Formula & Symmetry & System & Method & Remark & Calculated energy band gap [eV] \\
\hline
alpha-Ge3N4 & - & - & HSE06@PBE & - & 3.68 \\
PbSn4Se5 & I4/mmm & - & HSE06 hybrid DFT & doubtful: the gap is so narrow that the bands may be crossed or inverted & 0.14 \\
InS & - & nanosheet & RPBE & - & 1.97 \\
Mo2As2O & R-3m & +1.5% uniaxial strain parallel to [0001] & DFT (PBEsol) & - & 0.00 \\
Zr4Fe6AlSb & P-3m1 & non-spin-polarized & WC & - & 0.00 \\
Sn2OF2 & C2/m & +1.6% isotropic strain within the (100) plane & DFT-LDA & - & 2.40 \\
WNi2Al & Fm-3m & same cell size and shape as TiNi2Al & DFT (PBEsol) & - & 0.00 \\
ordered In0.75Ga0.25Se0.75S0.25 & P3m1 & -2.4% isotropic strain within the (0001) plane & PBE+rVV10L & - & 0.85 \\